an AlN(10$\bar{1}$0) [P6$_3$mc]/BN(0001) [P6$_3$/mmc] stack was studied in r2SCAN+rVV10, where its ideal work of separation (W$_{sep}$) equals 0.371 J/m², its shortest interatomic distance across the interface equals 1.70 Å and its interfacial dipole shift equals 0.264 eV.
the SnO$_2$(110)/Tl(0001) interface was studied in r2SCAN+rVV10 (remark: this method failed a lab check: a work of adhesion's change between two substrates), where its separation work equals 1.03 J/m², its work of adhesion (limited to the metal's work of cohesion) equals 0.938 J/m² and its θ$_c$ equals 0 degrees.
Within r2SCAN+rVV10, a Li$_3$P(10$\bar{1}$1) [P6$_3$/mmc]/YSF(10$\bar{1}$0) [P6$_3$/mmc] stack, coincidence cell 2 is found to have an ideal work of separation (W$_{sep}$) of 0.751 J/m², a shortest interatomic distance across the interface of 1.99 Å and an interfacial dipole shift of -1.04 eV.
Within r2SCAN+rVV10, a Nb(110) [Im$\bar{3}$m]/Tm(0001) [P6$_3$/mmc] stack, coincidence cell 4 is found to have an ideal work of separation (W$_{sep}$) of 3.15 J/m², a shortest interatomic distance across the interface of 2.87 Å and a work function difference (Nb minus Tm) of 1.21 eV.